First-principles data

[detailed balance with unit sticking on RPBE//rev-vdW-DF2] Si3H8 adsorbed on Co/Si-terminated CoSi(100) (remark: the same calculation in rev-vdW-DF2 missed its lab check on binding energies; an adsorbate has partly split; some starts fell apart, so it may be short-lived): log10 of the desorption rate constant in s⁻¹ (200 °C) = -2.9, log10 of the desorption rate constant in s⁻¹ (300 °C) = 0.9, log10 of the desorption rate constant in s⁻¹ (400 °C) = 3.6
[detailed balance with unit sticking on r2SCAN+rVV10//rev-vdW-DF2] SiH3OH adsorbed on Mo(321) (remark: the same calculation in rev-vdW-DF2 missed its lab check on binding energies; some starts fell apart, so it may be short-lived): log10 of the desorption rate constant in s⁻¹ (200 °C) = -11.0, log10 of the desorption rate constant in s⁻¹ (300 °C) = -6.0, log10 of the desorption rate constant in s⁻¹ (400 °C) = -2.5
[detailed balance with unit sticking on optB88-vdW//rev-vdW-DF2] adsorbed SiCl₂F₂ on Si–Ti-terminated C54-TiSi₂(131) (lattice constants ordered a < b < c) (remark: the same calculation in rev-vdW-DF2 missed its lab check on binding energies): log10 of the desorption rate constant in s⁻¹ (200 °C) = 8.8, log10 of the desorption rate constant in s⁻¹ (300 °C) = 10.0, log10 of the desorption rate constant in s⁻¹ (400 °C) = 10.9
[detailed balance with unit sticking on r2SCAN+rVV10//rev-vdW-DF2] adsorbed CH₂CHCCH on the Si-terminated (011) facet of IrSi (axes chosen so that b < a < c) (remark: the same calculation in rev-vdW-DF2 missed its lab check on binding energies): log10 of the desorption rate constant in s⁻¹ (200 °C) = -14.2, log10 of the desorption rate constant in s⁻¹ (300 °C) = -8.3, log10 of the desorption rate constant in s⁻¹ (400 °C) = -4.2
[detailed balance with unit sticking on r2SCAN+rVV10//rev-vdW-DF2] AlH2(CH3) adsorbed on Al/Sc-terminated Al3Sc(111) (remark: the same calculation in rev-vdW-DF2 missed its lab check on binding energies; some starts fell apart, so it may be short-lived): log10 of the desorption rate constant in s⁻¹ (200 °C) = -5.7, log10 of the desorption rate constant in s⁻¹ (300 °C) = -1.8, log10 of the desorption rate constant in s⁻¹ (400 °C) = 0.9
[detailed balance with unit sticking on r2SCAN+rVV10//rev-vdW-DF2] adsorbed CH₃C(CH₂)OH on Al/Co-terminated CoAl(110) (remark: the same calculation in rev-vdW-DF2 missed its lab check on binding energies; the slab's lower magnetic state isn't used): log10 of the desorption rate constant in s⁻¹ (200 °C) = -1.4, log10 of the desorption rate constant in s⁻¹ (300 °C) = 2.1, log10 of the desorption rate constant in s⁻¹ (400 °C) = 4.5
[detailed balance with unit sticking on r2SCAN+rVV10//rev-vdW-DF2] Cu(iPr-amd) adsorbed on Al-terminated θ-CuAl2(001), iPr-amd: N,N'-diisopropylacetamidinate (remark: the same calculation in rev-vdW-DF2 missed its lab check on binding energies): log10 of the desorption rate constant in s⁻¹ (200 °C) = -28.8, log10 of the desorption rate constant in s⁻¹ (300 °C) = -20.3, log10 of the desorption rate constant in s⁻¹ (400 °C) = -14.4
[detailed balance with unit sticking on r2SCAN+rVV10//rev-vdW-DF2] Nb(N(CH₃)₂)5 adsorbed on the Si-terminated NbSi₂(101̄2) surface (remark: the same calculation in rev-vdW-DF2 missed its lab check on binding energies): log10 of the desorption rate constant in s⁻¹ (200 °C) = 8.4, log10 of the desorption rate constant in s⁻¹ (300 °C) = 10.1, log10 of the desorption rate constant in s⁻¹ (400 °C) = 11.3